First-principles data

compound & space group & system & functional & remark & result \\
\hline
orthorhombic PtCuAl₂ & #67 & - & HSE06 & - & calculated band gap Eg 0.00 eV \\
tetragonal Pb₄MnSe₂Te₃ & #107 & - & HSE06 & not the ground state & a-axis length 4.451 angstrom; lattice parameter c 31.31 angstrom; crystallographic density Dx 7.625 g/cm³; avg. NN distance rNN 2.976 angstrom; min. Mn–1NN distance 2.648 angstrom; distance from Mn to its farthest first-shell neighbor 3.156 angstrom \\
hexagonal CaMg₆Pr & #187 & - & BEEF-vdW & - & electronic density of states near the Fermi level (within about 0.2 eV) 1.360 states/eV per atom; spin polarisation near the Fermi level 42.08 %; max. atomic spin moment ms 2.242 μB \\
hexagonal Y₃Ir₂AgIn₃ & #189 & at 4 GPa & HSE06 & - & calculated band gap Eg 0.00 eV \\
hexagonal Mg₃Y₃AuSi₂ & #189 & - & PET-MAD-S 1.6 (machine-learned potential) & - & Voigt–Reuss–Hill shear modulus 49.72 GPa; E_VRH 120.4 GPa; C11 125.7 GPa; C12 27.18 GPa; C13 51.16 GPa; C33 115.2 GPa \\
tetragonal Ta₄RhSn & #97 & - & SOGGA11 & - & formation energy from the elements -0.08 eV per atom \\
C20H8Br2Mn2O8S2 & P-1 & - & r2SCAN+rVV10 & doubtful & effective mass of electrons 3.62 m_e \\
orthorhombic GaIn₅As₃Sb₃ & #25 & - & r2SCAN & - & a-axis length 4.424 angstrom; cell parameter along the b axis 13.31 angstrom; lattice parameter c 6.264 angstrom; crystallographic density Dx 5.554 g/cm³; avg. NN distance rNN 2.652 angstrom; min. Sb–1NN distance 2.646 angstrom \\